First-principles data

K₃NaO₂ (space group No. 115) by SevenNet-0 (machine-learned potential) => volume 20.6 Å^3/atom
SrCd₂As₂ (space group No. 166) by optB88-vdW => volume 27.6 Å^3/atom